a-In-Ga-O (cation ratio In:Ga = 1:5), O atom (bonded to 1 In and 2 Ga; 3.43 Å from the defect) at interstitial H (charge +1; as a hydroxyl; nearest metals Ga at 2.3 Å, Ga at 2.5 Å, Ga at 2.5 Å, Ga at 2.7 Å and Ga at 3.2 Å); r2SCAN (remark: such values missed their lab check; a learned potential made the glass); C_Q (e²qQ/h) of ¹⁷O: 5.80 MHz; asymmetry parameter η of the electric field gradient tensor: 0.46
amorphous 1:2:1 indium-gallium-zinc oxide, O atom (neighbours Ga at 1.83 Å (which has 4 O), Ga at 1.85 Å (5 O), Zn at 1.97 Å (4 O), Ga at 2.31 Å (4 O); 3.03 Å from the defect) at an O vacancy (charge 0; the missing O was bonded to 1 In and 2 Ga; nearest metals Ga at 1.5 Å, Ga at 1.6 Å, In at 2.3 Å, Zn at 2.9 Å and Zn at 2.9 Å); HSE06 on r2SCAN geometries (remark: such values missed their lab check; a learned potential made the glass); C_Q (e²qQ/h) of ¹⁷O: -2.89 MHz; asymmetry parameter η of the electric field gradient tensor: 0.37
a-In-Ga-O (cation ratio In:Ga = 2:1), O atom (bonded to 1 In and 2 Ga; to 2 In and 2 Ga without the defect; 3.51 Å from the defect) at interstitial H (charge -1; as a hydroxyl; nearest metals Ga at 2.5 Å, In at 2.5 Å, In at 2.9 Å, In at 2.9 Å and Ga at 2.9 Å); LAK on r2SCAN geometries (remark: such values missed their lab check; a learned potential made the glass; metals trap two of the electrons, and in HSE06 such forms are almost never as stable as charge +1; includes a lasting rearrangement of the glass); C_Q (e²qQ/h) of ¹⁷O: 4.69 MHz
amorphous In2O3, O atom (bonded to 4 In; 3.50 Å from the defect) at an O vacancy (charge 0; the missing O was bonded to 4 In; nearest metals In at 1.9 Å, In at 2.0 Å, In at 2.4 Å, In at 2.5 Å and In at 3.6 Å); HSE06 on r2SCAN geometries (remark: such values missed their lab check; a learned potential made the glass; it may ionize in a larger cell); C_Q (e²qQ/h) of ¹⁷O: -3.05 MHz